Computed values

Within r2SCAN+rVV10, a Si atom (bonded to 2 Cl, and to O of the surface) of intact adsorbed SiCl2 on OH-terminated amorphous HfO$_2$ (6.7 OH nm⁻²) (coverage 0.84 × 10¹⁴ cm⁻²) (remark: one small patch, and a learned potential made the glass; a bond of the surface opens) is found to have a minimum Si–Cl bond length of 2.12 angstrom, a max. Si-Cl bond distance of 2.31 angstrom, a Si(adsorbate)-O(surface) bond distance of 1.66 angstrom and a height above the topmost non-hydrogen atom of the adsorbate-free surface of -0.1 angstrom.
Within r2SCAN+rVV10, a Si atom (in Cl3Si; bonded to 3 Cl, and to O of the surface) of the adsorbed product of the step Si2Cl6 → SiCl3* + SiCl3* (SiCl3 = trichlorosilyl) on adsorbate-free wurtzite-type ZnO(10$\bar{1}$0) (coverage 0.75 × 10¹⁴ cm⁻²) (remark: the product may have lower forms) is found to have a minimum Si–Cl bond length of 2.02 angstrom, a max. Si-Cl bond distance of 2.10 angstrom, a Si(adsorbate)-O(surface) bond distance of 1.59 angstrom and a height above the topmost non-hydrogen atom of the adsorbate-free surface of 1.8 angstrom.
Within r2SCAN+rVV10, a Si atom (bonded to 2 Cl, and to O of the surface) of intact adsorbed SiCl2 on Si(100)-(2×1), with one OH and one H on each dimer, and every OH on the same side of the row (coverage 0.85 per nm²) (remark: the surface is metastable, as it has a lower form; at best metastable, as a reacted form is lower) is found to have a minimum Si–Cl bond length of 2.16 angstrom, a max. Si-Cl bond distance of 2.19 angstrom, a Si(adsorbate)-O(surface) bond distance of 1.88 angstrom and a height above the topmost non-hydrogen atom of the adsorbate-free surface of 1.5 angstrom.